With PBEsol on rescaled r²SCAN geometries, we obtain for a free-standing 0.62 nm thick (110) film of RuSi (space group Pm-3m) (3 atomic layers, 300 K, current along [1-10]) (remark: not checked against measurements) a conductance per unit width in the ballistic limit (Fermi energy shifted by -0.2 eV) of 7.27 G₀/nm, a conductance per unit width in the ballistic limit (Fermi energy shifted by -0.1 eV) of 7.12 G₀/nm, a conductance per unit width in the ballistic limit (Fermi energy shifted by +0.1 eV) of 6.18 G₀/nm and a conductance per unit width in the ballistic limit (Fermi energy shifted by +0.2 eV) of 5.60 G₀/nm.

Calculations on an ordered monolayer of the carboxylic acid C12H24O3 (R-COOH → RCOO* + H*, R = 11-hydroxyundecyl, H* on a surface anion) on adsorbate-free Cu2O(111) (4.84 molecules per nm², 3 per cell) with rev-vdW-DF2 (remark: this kind of calculation missed its lab check; a non-stoichiometric surface may be more stable; not every molecule is bonded to the surface; protons moved, so the layer isn't quite the equation's product; includes a rearrangement of the surface) yield a ML thickness (top atom of uncoated substrate to top atom of film, leaving out H) of 14.9 angstrom.

Calculations on the etch step (*Si)(*SiH)2SiH + HF(g) + NH3(g) → (*Si)(*SiH)2SiF + H2(g) + NH3(g) (HF replacing H, with NH3 as the proton's relay) on Si(110) with a single hydrogen atom chemisorbed on each first-layer silicon atom (1.25 nm² cell) with RPBE//r²SCAN+rVV10 (remark: not checked against measurements) yield an E(slab with both reactants co-adsorbed) − E(slab) − ΣE(isolated molecules) of -0.45 eV, a ΔE_rxn with reactants and products at infinite separation of -0.85 eV, an energy change on forming the adsorbed products from the separated reactants of -0.74 eV and an energy change on desorption of both gaseous product molecules of -0.11 eV.

Calculations on dicarbonyl(methylcyclopentadienyl)(nitrosyl)molybdenum adsorbed on AlN(0001), with NH2 on three in four of the top Al atoms and NH3 on the rest (1.00 nm² cell, gas at 10 Pa) with transition-state theory on rev-vdW-DF2//r²SCAN+rVV10 (remark: not checked against measurements; the polar slab has an unscreened field) yield a base-10 logarithm of the equilibrium fractional coverage of the intact adsorbate at 250 °C, without reactions of -8.9.

With rev-vdW-DF2, we obtain for SiMe3Cl adsorbed on W(110), with half a layer of O in threefold hollows (2×1) (coverage 0.88 per nm², intact) (remark: at best metastable, as a reacted form is lower in r2SCAN+rVV10) a shortest Cl(adsorbate)-W(surface) bond length of 2.91 angstrom.

Calculations on a Ga atom (bonded to 5 O; 3.99 Å from the defect) at an O vacancy holding one H (charge -1; as H on metal; the missing O was bonded to 3 In and 1 Zn; nearest metals In at 1.7 Å, In at 2.0 Å, In at 2.3 Å, In at 3.5 Å and In at 3.9 Å) in amorphous mixed oxide of indium, gallium and zinc in the atomic proportions 10:1:1 with LAK on r²SCAN geometries (remark: such values missed their lab check; a learned potential made the glass; it may ionize in a larger cell; metals trap two of the electrons, and in HSE06 such forms are almost never as stable as charge +1) yield a quadrupole interaction constant C_Q of the ⁷¹Ga nucleus of 16.5 MHz.

With r²SCAN (VASP), we obtain for Ge on Sc's site at the coherent twin boundary on (111) in Al3Sc (space group Pm-3m) (a mirror twin, relative to its site in the bulk) (remark: not checked against measurements; the reference site may not be converged) an E_seg (0.0 Å from the fault midplane, coordinated by 12 Al) of -0.169 eV, an E_seg (2.3 Å from the fault midplane, coordinated by 12 Al) of -0.151 eV and an E_seg (4.7 Å from the fault midplane, coordinated by 12 Al) of 0.032 eV.

With ωB97M-V//ωB97X-D3(BJ), we obtain for the gas-phase dissociative electron attachment e⁻ + ZnMe(SiCl3) → Zn(SiCl3) + CH3⁻ (remark: not checked against measurements) a thermochemical reaction threshold ΔE(0 K) of 3.01 eV.

With r²SCAN+rVV10, we obtain for Sr/Hf co-substituted wurtzite GaN with cation-site fractions of 25% Sr and 25% Hf (stress-free, one quasi-random Ga24Sr12Hf12N48 cell) (remark: not checked against measurements) a static dielectric constant perpendicular to c at fixed strain of 12.82 and a c-axis static dielectric constant, strain-clamped of 15.63.

Calculations on dichlorobis(cyclopentadienyl)hafnium adsorbed on a full inhibitor layer of aniline (bound by aniline + OH* → C6H6N* + H2O; 4.2 per nm²), less one molecule per cell, on OH-terminated amorphous HfO2 (6.7 OH nm⁻²) (1.19 nm² cell) with ωB97M-V//r²SCAN+rVV10 (remark: not checked against measurements; one patch of a glass that a learned potential made) yield a molecular E_ads, negative for exothermic adsorption of -1.09 eV.

Calculations on a 4-monolayer-thick MoS2 film stacked AbA/BcB/AbA/BcB from bottom to top (sites lettered from the bottom, anions in capitals) with r²SCAN+rVV10 (remark: not checked against measurements) yield a calculated E_g of 1.12 eV.

With r²SCAN+rVV10, we obtain for Hf(MeCp)2Me(OMe) adsorbed on bare RuO2(110) (coverage 0.85 per nm², intact) (remark: partly dissociated, with a bond stretched by over 18%; the slab's magnetism is unchecked; the slab's magnetism is probably much exaggerated; at best metastable, as a reacted form is lower in r2SCAN+rVV10; a bond of the surface opens) a q_ads (Bader, net) of 1.40 e, a work function change upon adsorption of -2.36 eV and an adsorbate spin magnetic moment from Hirshfeld partitioning (absolute value) of 0.01 μB.

With DFT-LDA, we obtain for silicon-doped wurtzite GaN (6.25% of the cation sites) with 2.08% compensating cation vacancies (stress-free, one quasi-random Ga44Si3N48 cell) (remark: the same calculation in r2SCAN+rVV10 missed its lab check) an ordinary component of the high-frequency dielectric tensor, E ⊥ c of 5.57 and a high-frequency relative permittivity ε_∞ along c of 5.74.

Calculations on C_O in tetragonal lead(II) titanate (on the 2c site with 2 Ti neighbours at a mean 1.97 Å) with DFT (r2SCAN) yield a minimum C–O interatomic distance in charge state +4 of 1.29 angstrom, a carbon displacement from the lattice site in the +4 charge state of 0.91 angstrom, a minimum C–Ti interatomic distance in charge state -2 of 1.96 angstrom and a carbon displacement from the lattice site in the -2 charge state of 0.13 angstrom.

Calculations on a two-atom system of uncharged Ne and Os in free space (lowest electronic state found, the interaction energy over the bare nuclei's repulsion) with scalar-relativistic r²SCAN (remark: not checked against measurements) yield a Coulomb screening function at an internuclear distance of 0.6 Å of 0.0332, a Coulomb screening function at an internuclear distance of 0.7 Å of 0.0220 and a Coulomb screening function at an internuclear distance of 0.8 Å of 0.0150.

With ωB97M-V//ωB97X-D3(BJ), we obtain for dissociative electron ionisation of an isolated AlHFCl molecule into AlFCl⁺, atomic hydrogen and 2 outgoing electrons (remark: not checked against measurements) a thermochemical reaction threshold ΔE(0 K) of 11.77 eV.

Calculations on pyridine adsorbed on bare Ge(100), with buckled dimers (p(2×2)) (coverage 0.78 per nm², intact) with rev-vdW-DF2//r²SCAN+rVV10 (remark: the same calculation in r2SCAN+rVV10 missed its lab check) yield an energy of adsorption, negative when adsorption is favorable of -1.30 eV.

Calculations on an O atom (bonded to 1 In and 2 Ga; 2.72 Å from the defect) at an O vacancy holding one H (charge -1; as H on metal; the missing O was bonded to 2 In, 1 Ga and 1 Zn; nearest metals Zn at 1.9 Å, Ga at 2.0 Å, In at 2.6 Å, In at 2.8 Å and Ga at 3.2 Å) in low-density a-InGaZnO4 (ρ = 5.53 g/cm³) with DFT (r2SCAN) (remark: such values missed their lab check; a learned potential made the glass; metals trap two of the electrons, and in HSE06 such forms are almost never as stable as charge +1) yield an oxygen-17 quadrupolar coupling C_Q of 5.39 MHz and an asymmetry parameter of the nuclear quadrupole interaction of 0.40.

Calculations on inward diffusion of O at the Al-terminated Al3Ta(110) surface (the most weakly bound atom of an adsorbed layer of 10.0 O atoms/nm² (7 per cell), with the others left on the surface, from its most stable site up to 2.15 Å deep to that 2.15 to 5 Å deep) with rev-vdW-DF2 + harmonic transition-state theory (remark: not checked against measurements; metastable, as a structure with another adatom moved lies over 1 eV lower) yield a log10 k (k in s⁻¹) at 200 °C of -8.4, a log10 k (k in s⁻¹) at 300 °C of -4.7 and a log10 k (k in s⁻¹) at 400 °C of -2.1.

Calculations on a two-atom system of uncharged Br and Cs in free space (lowest electronic state found, head-on collision, by centre-of-mass energy) with scalar-relativistic LDA (remark: not checked against measurements) yield a closest-approach distance at 1 eV of 2.118 angstrom, a closest-approach distance at 3 eV of 2.032 angstrom, a closest-approach distance at 10 eV of 1.836 angstrom, a closest-approach distance at 30 eV of 1.563 angstrom, a closest-approach distance at 100 eV of 1.236 angstrom and a closest-approach distance at 300 eV of 0.946 angstrom.

With TASK, we obtain for an As vacancy near the Al2O3/cation-terminated In0.5Ga0.5As(001) interface (1.9 Å into the In0.5Ga0.5As from interface 2, the lower cation-terminated (001) face of In0.5Ga0.5As against Al2O3, at a site bonded to 2 Ga + 2 In) (remark: one site in one model; the defect moves or rebonds away from this site; includes a wider rearrangement of the stack; the same calculation in HSE06 missed its lab check) an effective U for charge state -2 of -0.75 eV.

With HSE06 on r²SCAN geometries, we obtain for an O atom (bonded to 2 In and 2 Zn; 3.31 Å from the defect) at an O vacancy holding one H (charge +1; as H on metal; the missing O was bonded to 2 In and 1 Zn; nearest metals Zn at 1.9 Å, In at 1.9 Å, In at 2.1 Å, Zn at 3.4 Å and Zn at 3.5 Å) in amorphous In-Zn oxide (In:Zn = 1:1) (remark: such values missed their lab check; a learned potential made the glass) an oxygen-17 quadrupolar coupling C_Q of -2.62 MHz.

With PBEsol + a Boltzmann size-effect model, we obtain for V2AlC MAX phase (space group P63/mmc) (averaged over orientations, single crystal with fully diffuse surfaces) (remark: not checked against measurements; its bulk resistivity comes from a calculation that missed its lab check) an electrical resistivity as a 5 nm thin film at 295 K of 41.3 μΩ·cm, an electrical resistivity as a 10 nm thin film at 295 K of 32.6 μΩ·cm, an electrical resistivity as a 20 nm thin film at 295 K of 27.9 μΩ·cm and an electrical resistivity as a 50 nm thin film at 295 K of 25.3 μΩ·cm.

Calculations on alpha-ditantalum carbide (space group P-3m1, #164) with rev-vdW-DF2 (remark: not checked against measurements) yield a harmonic ΔG of formation at 200 °C of -0.630 eV atom⁻¹, a harmonic ΔG of formation at 300 °C of -0.625 eV atom⁻¹ and a harmonic ΔG of formation at 400 °C of -0.620 eV atom⁻¹.